r2SCAN meta-GGA gives delafossite AuAlO₂ (R3̄m) a density of 9.56 g/cm³ and a cohesive energy of 5.24 eV/atom.
r2SCAN meta-GGA predicts that orthorhombic Sr₃Cu₃Mn₂O₄S₃ (Pmm2) has a density of 5.22 g/cm³, an energy above competing phases of 77 meV/atom, a cohesive energy of 4.68 eV/atom and a states at Fermi level of 0.14 per eV per atom.
r2SCAN meta-GGA predicts that Bi2CdO6 (P321) has a density of 8.31 g/cm³, an energy above competing phases of 37 meV/atom and a cohesive energy of 3.51 eV/atom.
r2SCAN meta-GGA gives Pr4Sc3Ni3 (P63mc) a density of 6.07 g/cm³, an energy above competing phases of 169 meV/atom and a states at Fermi level of 1.21 per eV per atom.